SiO2 on Si(001) under 1.5% biaxial tension, Si atom (bonded to 4 O at 1.62 to 1.64 Å; 5.4 Å from the defect's centre; 4.0 Å into the amorphous SiO2 from the interface) at interstitial H (charge +1; 4.7 Å into the amorphous SiO2 from the interface) in a stack by PBEsol ΔSCF on HSE06 geometries (remark: atoms' shifts narrowly missed their lab check; one small model of the interface; the frozen core made Si's shifts 12% too large in test molecules; includes this model's interface dipole) => core-level Si 2p binding-energy shift (relative to the mean line inside the Si without the defect) 4.68 eV, initial-state part of the Si 2p shift (relative to the mean line inside the Si without the defect) 2.38 eV, final-state (screening) part of the Si 2p shift (relative to the mean line inside the Si without the defect) 2.30 eV